When IrRh2Zn in I4/mmm is calculated with r²SCAN, the ρ_ph(300 K) in the ab plane is 8.849 micro-ohm cm, the ρ_ph(300 K) along c is 14.61 micro-ohm cm, the EPC constant λ is 0.208 and the electronic mean free path at room temperature is 11.61 nm. When BaAl5 in P6/mmm (on the lattice of BaGa5) is calculated with GGA-PBEsol, the ρ_ph(300 K) in the ab plane is 15.85 micro-ohm cm, the ρ_ph(300 K) along c is 66.06 micro-ohm cm, the EPC constant λ is 0.737 and the electronic mean free path at room temperature is 6.454 nm. We ran GGA-PBEsol on Ag3Cu in I4/mmm (on the lattice of Pd3Cu) and found that its ρ_ph(300 K) in the ab plane is 1.511 micro-ohm cm, its ρ_ph(300 K) along c is 1.412 micro-ohm cm, its EPC constant λ is 0.106 and its electronic mean free path at room temperature is 54.62 nm. We ran r²SCAN on Y2Zr2GeSi in P4mm and found that its ρ_ph(300 K) in the ab plane is 52.08 micro-ohm cm, its ρ_ph(300 K) along c is 151.5 micro-ohm cm, its EPC constant λ is 0.470 and its electronic mean free path at room temperature is 3.428 nm. We ran r²SCAN on CaY3 in P-6m2 (remark: doubtful) and found that its ρ_ph(300 K) in the ab plane is 184.4 micro-ohm cm, its ρ_ph(300 K) along c is 427.1 micro-ohm cm, its EPC constant λ is 0.405 and its electronic mean free path at room temperature is 1.797 nm. When AgPt in P4/nmm (4 + 4 superlattice) is calculated with GGA-PBEsol, the ρ_ph(300 K) in the ab plane is 9.254 micro-ohm cm, the ρ_ph(300 K) along c is 17.67 micro-ohm cm, the EPC constant λ is 0.393 and the electronic mean free path at room temperature is 12.31 nm. When MoPtNi2 in I4/mmm is calculated with r²SCAN, the ρ_ph(300 K) in the ab plane is 13.22 micro-ohm cm, the ρ_ph(300 K) along c is 53.98 micro-ohm cm, the EPC constant λ is 0.383 and the electronic mean free path at room temperature is 5.277 nm. When SrCoGa in P4/nmm is calculated with r²SCAN (remark: doubtful), the ρ_ph(300 K) in the ab plane is 66.90 micro-ohm cm, the ρ_ph(300 K) along c is 31.36 micro-ohm cm, the EPC constant λ is 0.100 and the electronic mean free path at room temperature is 12.47 nm. When TiCuGe in P-62m (fixed TiPdGe cell) is calculated with GGA-PBEsol (remark: doubtful), the ρ_ph(300 K) in the ab plane is 223.4 micro-ohm cm, the ρ_ph(300 K) along c is 83.58 micro-ohm cm, the EPC constant λ is 0.524 and the electronic mean free path at room temperature is 1.730 nm. When Pt2MgGa in P4/mmm (fixed Pt2AgGa cell) is calculated with r²SCAN, the ρ_ph(300 K) in the ab plane is 5.958 micro-ohm cm, the ρ_ph(300 K) along c is 5.470 micro-ohm cm, the EPC constant λ is 0.248 and the electronic mean free path at room temperature is 28.05 nm. We ran r²SCAN on CaCu2Zn3 in P6/mmm and found that its ρ_ph(300 K) in the ab plane is 11.69 micro-ohm cm, its ρ_ph(300 K) along c is 6.526 micro-ohm cm, its EPC constant λ is 0.347 and its electronic mean free path at room temperature is 12.31 nm. When BaPdNiAl in R3m is calculated with r²SCAN, the ρ_ph(300 K) in the ab plane is 17.23 micro-ohm cm, the ρ_ph(300 K) along c is 100.7 micro-ohm cm, the EPC constant λ is 0.411 and the electronic mean free path at room temperature is 6.330 nm. We ran GGA-PBEsol on RhPd in P-3m1 and found that its ρ_ph(300 K) in the ab plane is 13.21 micro-ohm cm, its ρ_ph(300 K) along c is 13.65 micro-ohm cm, its EPC constant λ is 0.414 and its electronic mean free path at room temperature is 4.454 nm. When LaRhNiZn in R3m is calculated with r²SCAN, the ρ_ph(300 K) in the ab plane is 30.40 micro-ohm cm, the ρ_ph(300 K) along c is 84.56 micro-ohm cm, the EPC constant λ is 0.652 and the electronic mean free path at room temperature is 3.440 nm. We ran GGA-PBEsol on TiTa3N4 in P-6m2 and found that its ρ_ph(300 K) in the ab plane is 25.40 micro-ohm cm, its ρ_ph(300 K) along c is 307.1 micro-ohm cm, its EPC constant λ is 0.428 and its electronic mean free path at room temperature is 5.289 nm. We ran GGA-PBEsol on Ni2In2SnSb in P-4m2 (fixed Au2In2SnSb cell) and found that its ρ_ph(300 K) in the ab plane is 43.40 micro-ohm cm, its ρ_ph(300 K) along c is 59.83 micro-ohm cm, its EPC constant λ is 0.735 and its electronic mean free path at room temperature is 3.823 nm. When Mg3Cu2 in P-3m1 is calculated with r²SCAN, the ρ_ph(300 K) in the ab plane is 7.372 micro-ohm cm, the ρ_ph(300 K) along c is 7.615 micro-ohm cm, the EPC constant λ is 0.349 and the electronic mean free path at room temperature is 12.74 nm. In the lab, Ni0.5Rh0.5 (alloy, Fm-3m) shows a resistivity of 40.9 μΩ cm. We ran r²SCAN on RhNi in P4/mmm and found that its ρ_ph(300 K) in the ab plane is 6.896 micro-ohm cm, its ρ_ph(300 K) along c is 7.460 micro-ohm cm, its EPC constant λ is 0.330 and its electronic mean free path at room temperature is 6.751 nm. When Au3Pd2In in P-6m2 (fixed Au3Ag2In cell) is calculated with GGA-PBEsol, the ρ_ph(300 K) in the ab plane is 7.689 micro-ohm cm, the ρ_ph(300 K) along c is 10.23 micro-ohm cm, the EPC constant λ is 0.289 and the electronic mean free path at room temperature is 14.51 nm. When Mg5Ag in R32 is calculated with GGA-PBEsol, the ρ_ph(300 K) in the ab plane is 5.955 micro-ohm cm, the ρ_ph(300 K) along c is 4.474 micro-ohm cm, the EPC constant λ is 0.210 and the electronic mean free path at room temperature is 26.42 nm. When TiTaC2 in P-3m1 is calculated with GGA-PBEsol, the ρ_ph(300 K) in the ab plane is 24.51 micro-ohm cm, the ρ_ph(300 K) along c is 24.12 micro-ohm cm, the EPC constant λ is 0.551 and the electronic mean free path at room temperature is 5.949 nm. When Rh3Zn2In in P4/mmm is calculated with r²SCAN, the ρ_ph(300 K) in the ab plane is 4.013 micro-ohm cm, the ρ_ph(300 K) along c is 5.190 micro-ohm cm, the EPC constant λ is 0.124 and the electronic mean free path at room temperature is 26.68 nm. We ran r²SCAN on ZrW2N3 in R32 (on the lattice of TiW2N3) and found that its ρ_ph(300 K) in the ab plane is 24.90 micro-ohm cm, its ρ_ph(300 K) along c is 39.20 micro-ohm cm, its EPC constant λ is 0.558 and its electronic mean free path at room temperature is 4.944 nm. We ran r²SCAN on CuAl5 in P4/mmm and found that its ρ_ph(300 K) in the ab plane is 3.805 micro-ohm cm, its ρ_ph(300 K) along c is 5.352 micro-ohm cm, its EPC constant λ is 0.382 and its electronic mean free path at room temperature is 16.79 nm.